| formula | case | functional | remark | result |
|---|---|---|---|---|
| cubic diamond (C) | diffusion of carbon-site boron via carbon vacancies, path: the lowest for long-range travel, charge -2 | r²SCAN | the pair may not be bound; this method missed its lab check | energy barrier to migration with the cell volume changed hydrostatically by -1.5% 3.533 eV; energy barrier to migration with the cell volume changed hydrostatically by +1.5% 3.555 eV; migration energy at -2% biaxial strain in the (001) plane for the most favorable orientation 3.660 eV; E_m under [110] uniaxial stress at -1% strain (most favourable orientation) 3.531 eV; E_m under [110] uniaxial stress at +1% strain (most favourable orientation) 3.524 eV |
| wurtzite GaN | V_N defect, charge 0, spin 1/2, about Cs symmetry, nucleus: Ga with 3 N at 1.95 to 2.00 Å, 3.16 Å from the atom with the most spin, mean of 2 alike | r²SCAN on HSE06 geometries | the isotropic part lacks core polarization; in a test radical the isotropic part was over 25% off the all-electron value | A_iso(⁶⁹Ga) 739 MHz; b(⁶⁹Ga) (axial hf term, A∥ = a + 2b) 31.9 MHz |
| otherwise clean Ge(001)-2×1 with in-plane strain ε∥ = −1.5% | reaction H* + H* → H2(g) (recombinative desorption) at the two atoms of one dimer (Ge-H and Ge-H), in-plane supercell area 2.48 nm² | HSE06-D3(BJ)//r²SCAN+rVV10 | not checked against measurements; other bonds change too; the surface rearranged as it relaxed | net reaction energy to the desorbed, separated products 1.19 eV; energy change of reaction up to the adsorbed products 1.08 eV; energy cost of desorbing the gaseous product from the surface 0.10 eV |
| polar orthorhombic (Pca21) Hf0.5Zr0.5O2 with Si on 6.25% of the cation sites and uncompensated vacancies on 1.56% of the O sites | stress-free, one quasi-random Hf15Zr15Si2O63 cell | r²SCAN+rVV10 | - | average volume per cation 33.38 Å3; mean anion polar displacement (fluorite reference) 0.211 Å |
| amorphous In-Ga-Zn oxide (In:Ga:Zn = 2:2:1) | In atom (with a share of the trapped electrons; neighbours O at 2.15, 2.18, 2.27, 2.31 and 2.39 Å; nearest metal In at 2.83 Å; 2.74 Å from the defect) at interstitial H (charge -1; as a hydroxyl; nearest metals Ga at 2.4 Å, In at 2.6 Å, In at 2.7 Å, In at 3.2 Å and In at 3.2 Å) | r²SCAN | not checked against measurements; a learned potential made the glass; metals trap two of the electrons, and in HSE06 such forms are almost never as stable as charge +1; includes a lasting rearrangement of the glass; without the cell's charged background, about 0.2 eV higher per unit of positive charge; with the core hole its sign may differ | initial-state In 1s binding energy relative to the average for indium in the defect-free film 0.19 eV; change in the atom's initial-state In 1s binding energy on introducing the defect 0.43 eV |
| orthorhombic antipolar Hf0.5Zr0.5O2 (space group No. 61, Pbca) containing scandium on 6.25% of its cation sites and charge-balancing oxygen vacancies on 1.56% of its O sites | epitaxially strained to the (001) plane of the polar phase at 0% biaxial strain, in its own lowest-energy orientation, single Hf15Zr15Sc2O63 SQS | GGA-PBEsol | not checked against measurements | shortest axis of the pseudocubic unit cell 5.017 Å; median of the three pseudocubic lattice parameters 5.034 Å; length of the longest pseudocubic cell edge 5.233 Å |
| baddeleyite-type hafnium(IV) oxide | Tc at the Hf position, net spin 2 μB at charge -1 and 1 μB at charge -2 | HISS | such barriers missed their lab check, and real ones can be far lower | classical barrier for electron capture at charge state -1 (configuration-coordinate diagram) 0.00 eV; Marcus barrier for electron capture in charge state -1 0.00 eV |
| acid dissociation [Ta(HPO4)(OH)3(H2O)2] ⇌ [Ta(HPO4)(OH)4(H2O)]⁻ + H⁺ in water | ligand, in any protonation state: phosphate | DLPNO-CCSD(T)/CBS//B3LYP-D4 plus ωB97M-V/SMD solvation with no outer waters and a literature proton hydration energy | the same calculation in ωB97M-V/SMD missed its lab check; the method's mean absolute error on like measurements is 4.4 log units | pKa (25 °C) 1.7 |